DFT results

At the WC level, Ba4RhAsCl2 in P2/m shows a volume of 33.0 Å³ per atom.

At the DFT-PBEsol level, intermetallic Nb4Au in I4/m (remark: without LO-TO splitting) shows a highest zone-center phonon of 229 cm⁻¹.

According to DFT-PBEsol, L12 Mn3Ge (biaxially strained by +2% in the (001) plane, cell otherwise fixed) (remark: without LO-TO splitting) has a highest zone-center phonon of 285 cm⁻¹.

According to hybrid DFT (HSE06), FeCd3Se4 (iron cadmium selenide) in P-42m has a largest spin moment on one atom of 3.619 μB.

According to hybrid DFT (HSE06), BaCa in Fd-3m has a computed band gap of 0.00 eV.

According to PBEsol+SOC, intermetallic Ti4CoAg in P4/mmm has a magnetic moment of 0.06 μB per atom.

At the DFT-PBEsol level, Cu2SnTe3 (copper tin telluride) in Imm2 (-0.8% biaxial strain parallel to (001)) shows a volume of 27.8 Å³ per atom.

At the DFT-PBEsol level, monoclinic Cu2SiS3 in Cc (+1.5% biaxial strain parallel to (001)) (remark: doubtful) shows a static dielectric constant of 11.1.

At the DFT-PBEsol level, Zn7HgS4Se4 in P3m1 shows an elastic constant C13 of 42.90 GPa, an elastic constant C33 of 129.7 GPa, an elastic constant C44 of 23.63 GPa, a Poisson's ratio (Hill average) of 0.320, a longitudinal speed of sound in a polycrystal of 4.444 km/s and a transverse speed of sound in a polycrystal of 2.289 km/s.

According to DFT (r2SCAN), intermetallic Ti2AgZn in I4/mmm has a resistivity times mean free path, ρλ (in the basal plane) of 5.632 10⁻¹⁶ Ω m² and a resistivity times mean free path, ρλ (along c) of 12.59 10⁻¹⁶ Ω m².

At the DFT (r2SCAN) level, Mo3Ti3Ge2Si in P-62m ([0001] axis strained uniaxially by +2%) shows a lattice constant a of 6.957 Å, a lattice constant c of 3.339 Å, a density of 7.177 g/cm³, a mean distance to the nearest neighbour of 2.563 Å, a shortest distance from Ge to its first shell of neighbours of 2.615 Å and a longest distance from Ge to its first shell of neighbours of 2.734 Å.

At the DFT-PBEsol level, Ga3AgAs2Se2 in P-4m2 (-1.2% biaxial strain parallel to (110)) shows a lowest optical phonon at the zone centre (negative if imaginary) of 30.61 cm⁻¹.

According to PET-OMat-S (machine-learned potential), Sc2LaSi6 (scandium lanthanum silicide) in P6/mmm has a shear modulus (Hill average) of 15.00 GPa, a Young's modulus (Hill average) of 42.37 GPa, an elastic constant C11 of 114.4 GPa, an elastic constant C12 of 110.4 GPa, an elastic constant C13 of 48.81 GPa and an elastic constant C33 of 104.8 GPa.

At the r2SCAN+D3(BJ) level, AlSCl in P3m1 ([1-100] axis strained uniaxially by +1%) shows an energy relative to the unstrained cell of 0.616 meV/atom and a uniaxial stress, positive in tension of 0.851 GPa.

According to HSE06+D3(BJ), Hg3SbAs2P3 in P31m has a density of states within about 0.4 eV of the Fermi level of 0.057 states/eV per atom and a highest zone-centre vibration of the computed cell of 419.6 cm⁻¹.

At the PET-MAD-S 1.6 (machine-learned potential) level, CuBSSe in I2_12_12_1 shows a lowest optical phonon at the zone centre (negative if imaginary) of 73.78 cm⁻¹, a mean lattice thermal conductivity at 300 K of 6.434 W/(m K) and a mean lattice thermal conductivity at 300 K with a single isotope of each element of 6.577 W/(m K).